Simulation summary

When the EI fragmentation Mo(CO)4(N2) + e⁻ → [N2]⁺ + Mo(CO)4 + 2e⁻ (gas phase) is calculated with ωB97M-V//ωB97X-D3(BJ) (remark: not checked against measurements), the thermochemical threshold energy at 0 K is 16.70 eV. We ran rev-vdW-DF2 on the band of the N-H stretch of weakly hydrogen-bonded NH bonded to two Si (3 modes per cell) at the reacting site before the step N-H* + Hf(OMe)4 → N-Hf(OMe)3* + MeOH on β-Si3N4(0001) with 6.0 NH2/nm² and 6.0 NH/nm² (computational cell 1.5 nm² in area) (remark: not checked against measurements) and found that its infrared intensity (per cell, field normal to the surface) is 37 km/mol. When a surface Mo atom (bonded to 10 Mo, and to Cl of the adsorbate; level with the adsorbate-free surface's top heavy atom; one of 6 alike) beside intact adsorbed MoCl5 on bare Mo(110) (coverage 0.89 per nm²) is calculated with PBEsol ΔSCF on r2SCAN+rVV10 geometries (remark: its lab check passed, but had no case like this; may be in another magnetic state; at best metastable, as a reacted form is lower), the core-level Mo 3d5/2 binding energy (from the Fermi level, calibrated to one measured line) is 227.72 eV and the core-level Mo 3d5/2 binding-energy shift (relative to the substrate's own line) is -0.18 eV. We ran binary-encounter-Bethe (BEB) theory on Hartree-Fock orbitals with an ωB97M-V threshold on gaseous BeH2 (name: beryllium dihydride) (remark: not checked against measurements) and found that its total electron-impact ionization cross section at 12 eV is 0.00900 Å², its total electron-impact ionization cross section at 15 eV is 0.540 Å², its total electron-impact ionization cross section at 20 eV is 1.46 Å², its total electron-impact ionization cross section at 30 eV is 2.47 Å², its total electron-impact ionization cross section at 50 eV is 2.99 Å² and its total electron-impact ionization cross section at 70 eV is 2.95 Å². When an O atom (bonded to 1 In and 2 Ga at 1.86 to 2.15 Å) in amorphous indium gallium zinc oxide with an atomic ratio of In:Ga:Zn = 2:3:1 (defect-free quenched configuration #2) is calculated with r2SCAN with semicore states (remark: such values missed their lab check; a learned potential made the glass), the quadrupole coupling C_Q of ¹⁷O is 5.17 MHz. We ran rev-vdW-DF2 on SiH2Cl2 on Si-precovered (16.1 nm⁻²), Si-terminated CoSi2(111) (slab area 1.12 × 10⁻¹⁴ cm² per cell) (remark: this method missed its lab check on clean surfaces) and found that its adsorption energy (negative if bound) is -0.33 eV and its change in adsorption energy from the clean surface (positive if weaker) is 0.02 eV. We ran ωB97M-V/SMD//B3LYP-D4 on the aqueous cleavage of the Si-N bond of Si(NH2)F2-NHSiH3 (a cluster model of silicon nitride) by HF with H3O⁺ (3 further explicit waters, etchant at 1 mol/L, its parts already together, an alternative to the lowest path found, associative path) (remark: this method missed its lab check; ωB97M-V's Si-N barriers are far below those from measured etch rates) and found that its Gibbs energy barrier at 25 °C (largest rise from the reactants or any minimum reached first) is 50.1 kJ/mol. We ran HSE on Se on Si's site next to a vacancy of Si in diamond cubic Si in Fd-3m (charge +1, spin 1/2, about Cs symmetry, nucleus: Si with 4 Si at 2.34 to 2.38 Å, 5.92 Å from the atom with the most spin, mean of 2 alike) (remark: the isotropic part lacks core polarization) and found that its isotropic ²⁹Si hyperfine coupling a is -18.0 MHz and its axial ²⁹Si hyperfine coupling b (A∥ = a + 2b) is -3.28 MHz. We ran r²SCAN on an O atom (neighbours Ga at 1.86 Å (which has 4 O), Ga at 1.87 Å (4 O), Zn at 1.97 Å (4 O); 2.23 Å from the defect) at an O vacancy (charge +2; the missing O was bonded to 2 Ga and 1 Zn; nearest metals Ga at 2.0 Å, Zn at 2.4 Å, Ga at 2.9 Å, Ga at 3.0 Å and Ga at 3.1 Å) in a-GaZnO (Ga:Zn = 5:1) (remark: not checked against measurements; a learned potential made the glass; includes a lasting rearrangement of the glass; without the cell's charged background, about 0.2 eV higher per unit of positive charge; with the core hole its sign may differ) and found that its initial-state O 1s binding-energy shift (relative to its element's mean in the defect-free film) is 0.55 eV and its initial-state O 1s binding-energy shift (relative to the same atom without the defect) is 0.61 eV. When oxygen replacing one tantalum atom 0.6 Å below the nitrogen-terminated (10-11) face of ε-phase TaN (O moves off-site on relaxation) is calculated with BEEF-vdW on rescaled rev-vdW-DF2 geometries (remark: the same calculation in rev-vdW-DF2 missed its lab check on pure metals; metastable, as the impurity lies over 1 eV lower away from the site; reference state: metastable, as a structure with a displaced host atom lies over 1 eV lower), the segregation energy (from the like site 3.7 Å deep, negative if this site is favored) is -2.48 eV. We ran r2SCAN+rVV10 on the etch step *Ga + *OH + HCl(g) + H2O(g) → *Ga-Cl + H2O(g) + H2O(g) (HCl turning OH into H2O, with H2O as the proton's relay, with its Cl going to Ga) on amorphous InGaZnO4 slab with an areal density of 6.9 OH per nm² (periodic surface cell, 1.16 nm² in area) (remark: not checked against measurements; one patch of a glass that a learned potential made; the surface is metastable, as it has a lower form) and found that its co-adsorption energy of both molecules before reaction (negative if bound) is -1.17 eV, its reaction energy (from the separated reactants to the separated products) is -0.75 eV, its reaction energy (from the separated reactants to the separated products, at the best site found) is -0.80 eV, its reaction energy (from the separated reactants to the adsorbed products, before desorption) is -1.99 eV and its desorption energy of both gaseous products is 1.24 eV. When the zinc–lanthanum neutral-atom pair in isolation (lowest state found, E_int/V_nn, with V_nn the nuclear repulsion energy) is calculated with scalar-relativistic r2SCAN (remark: not checked against measurements), the screening function (0.7 Å apart) is 0.0219, the screening function (0.8 Å apart) is 0.0148 and the screening function (0.9 Å apart) is 0.0100. We ran r²SCAN on a Zn atom (bonded to 3 O; to 4 O without the defect; 1.71 Å from the defect) at an O vacancy (charge 0; the missing O was bonded to 4 Zn; nearest metals Zn at 1.5 Å, Zn at 1.7 Å, Zn at 2.0 Å, Zn at 2.1 Å and Zn at 2.8 Å) in a-GaZnO (Ga:Zn = 1:5) (remark: not checked against measurements; a learned potential made the glass; with the core hole its sign may differ) and found that its initial-state Zn 1s binding-energy shift (relative to its element's mean in the defect-free film) is 0.95 eV and its initial-state Zn 1s binding-energy shift (relative to the same atom without the defect) is 0.68 eV. When the reaction Ru(chd)* + O* → Ru(cyclo[CH2CHCHCHCHCH])* + OH* on Ru(0001) (chd: 1,3-cyclohexadiene) is calculated with RPBE//rev-vdW-DF2 (remark: this method puts whole depositions too far uphill), the reaction energy (each species adsorbed separately) is 0.93 eV. We ran r²SCAN on a free-standing 0.94 nm thick (110) film of Rh in Fm-3m (7 atomic layers) (remark: magnetic here, unlike the bulk, perhaps spuriously) and found that its relaxed interlayer spacing (layers 1 and 2 from the top) is 1.194 Å, its relaxed interlayer spacing (layers 2 and 3 from the top) is 1.430 Å and its relaxed interlayer spacing (layers 3 and 4 from the top) is 1.313 Å. We ran ωB97X-D3(BJ) on gaseous ZrCp(OH)3⁻ (doublet, anion of: (cyclopentadienyl)trihydroxozirconium) (remark: the ion is at best metastable) and found that its lowest Hirshfeld spin population on one hydroxo ligand is 0.03 and its highest Hirshfeld spin population on one hydroxo ligand is 0.05. We ran ωB97M-V//r2SCAN+rVV10 on the reaction Zn (adatom) + Ga (top layer) → Zn (top layer) + Ga (adatom) (an adatom's exchange into the top layer) on clean (110)-oriented GaAs surface (slab model with a 1.35 nm² lateral cell) (remark: not checked against measurements) and found that its activation barrier is 1.13 eV and its reverse barrier is 1.08 eV. We ran ωB97X-D3(BJ) on gaseous Si2H3⁻ (singlet, anion of: disilenyl radical) and found that its Si-Si distance is 2.168 Å, its shortest Si-H bond length is 1.503 Å and its longest Si-H bond length is 1.535 Å. We ran transition-state theory on r2SCAN+rVV10 on H2O adsorbed on a full inhibitor layer of (dimethylamino)trimethylsilane (bound by SiMe3(NMe2) + H* → SiC3H9* + C2H7N; 2.5 per nm²) on amorphous HfO2 with 6.7 OH per 100 Å² of surface (cell footprint 1.19 nm², gas pressure set to 10 Pa) (remark: this method missed its lab check on layers' densities and losses; one patch of a glass that a learned potential made) and found that its log10 of the equilibrium fractional coverage by the intact molecule, ignoring reactions (250 °C) is -3.0. We ran PBE0-D3(BJ) on the gas-phase reaction PHCl2 → PCl2 + H and found that its P-H distance to the leaving ligand in the reactant is 1.421 Å, its total Wiberg-Mayer bond order to the leaving ligand is 0.95, its relaxed force constant of the bond that breaks is 324 N/m, its Bader charge on the leaving ligand in the reactant is -0.50 e and its electronic dissociation energy to unrelaxed fragments is 307 kJ/mol. When an Al-on-W substitution in tungsten oxide WO3 in P2_1/c, #14 is calculated with r²SCAN (remark: this charge state isn't settled), the Bader charge of the Al atom (defect charge +2) is 2.61 e, the Bader charge of the Al atom (defect charge +1) is 2.61 e, the Bader charge of the Al atom (defect charge 0) is 2.62 e and the Bader charge of the Al atom (defect charge -3) is 2.62 e. We ran r2SCAN-D4//ωB97X-D3(BJ) on the gas-phase dissociation Al(NEt2)2 → Al(NEt2) + NEt2 (remark: not checked against measurements) and found that its bond dissociation energy at 0 K is 2.02 eV. When cluster of 3 Mo atoms on W(110) (most stable structure located, not reacted with the substrate) is calculated with r2SCAN+rVV10 (remark: this method missed its lab check), the binding energy per atom against isolated adatoms (positive if bound) is 0.15 eV, the energy to detach one atom as an isolated adatom is 0.30 eV, the energy per atom relative to the bulk metal is 0.60 eV and the binding energy per atom against free atoms (positive if bound) is 5.39 eV. We ran r2SCAN-D4/SMD//B3LYP-D4 with no outer waters on the aqueous conversion of [Fe(C2H7NO)(H2O)4]²⁺ (octahedral, quintet, ligand bound by 1 alcohol OH and 1 amine N, protonated at coordinated alcohol O) to [Fe(C2H7NO)(H2O)5]²⁺ (octahedral, quintet, ligand bound by 1 amine N, protonated at alcohol O) (balanced by liquid water; ligand, in any protonation state: ethanolamine) (remark: not checked against measurements) and found that its standard Gibbs energy change at 25 °C is 11.5 kJ/mol.